{"compound": "FSG (SiOF) with 7 at.% F (modeled as Si36F8O68)", "system": "reaction Si-O + H2O → Si-OH + H-O of one molecule with one Si-O bond, mean over 3 typical bonds", "method": "rev-vdW-DF2 on r2SCAN+rVV10 geometries", "remark": "the same calculation in r2SCAN+rVV10 missed its lab check on reaction energies; the glass is a bond-switching model", "overall reaction energy from the free gas molecule and guest-free glass to the product (negative if downhill) [eV]": 0.39}
{"compound": "α-AlF3(01-12) at its sixfold site", "system": "ligand transfer F* + BCl3 → Cl* + BFCl2, which hands Cl to a top Al atom (originally bonded to 6 F; already with 1 Cl in place of as many F), 1.92 nm² cell", "method": "ωB97M-V//r2SCAN+rVV10", "remark": "not checked against measurements; the ligand ends on another atom", "reaction energy from the separated reactants to the separated products [eV]": -0.31}
{"compound": "decomposition of surface-bound CH3C(CH2)O to surface-bound CH3C(CH)O and hydrogen adatom on Cu(111)", "method": "RPBE//rev-vdW-DF2", "remark": "not checked against measurements", "energy change of the surface reaction, each species adsorbed on its own [eV]": 0.27}
{"compound": "decomposition of surface-bound CH2CHCHCO to surface-bound CHCHCHCO and hydrogen adatom on Rh(111)", "method": "rev-vdW-DF2", "remark": "not checked against measurements", "energy change of the surface reaction, each species adsorbed on its own [eV]": 0.03}
{"compound": "a-SiN:H ([H] = 20 at.%, cell composition Si44N62H26)", "system": "reaction Si-N + CH3OH → Si-OCH3 + H-N of one molecule with one Si-N bond, lowest found in a search over such bonds", "method": "r2SCAN on r2SCAN+rVV10 geometries", "remark": "the same calculation in r2SCAN+rVV10 missed its lab check on reaction energies; the glass is a bond-switching model; includes a lasting rearrangement of the glass", "overall reaction energy from the free gas molecule and guest-free glass to the product (negative if downhill) [eV]": -0.87}
{"compound": "the reaction CHOH* → COH* + H* on Al-terminated RuAl(100)", "method": "RPBE//rev-vdW-DF2", "remark": "not checked against measurements", "energy change of the surface reaction, each species adsorbed on its own [eV]": 0.51}
{"compound": "elementary step cyclo[CH2CH2CHCHCH]* → c-C5H6* + H* on the silicon-terminated NiSi2(111) surface", "method": "RPBE//rev-vdW-DF2", "remark": "not checked against measurements", "energy change of the surface reaction, each species adsorbed on its own [eV]": 0.20}
{"compound": "Si0.5Ge0.5(100)-(2×1), with one H on each dimer atom", "system": "reaction Ge-H* + PCl3 → Ge-Cl* + PHCl2, 1.22 nm² cell", "method": "rev-vdW-DF2//r2SCAN+rVV10", "remark": "not checked against measurements; one random arrangement of the alloy", "reaction energy from the separated reactants to the adsorbed products [eV]": -0.67, "reaction energy from the separated reactants to the separated products [eV]": -0.39, "desorption energy of the gaseous by-product [eV]": 0.28}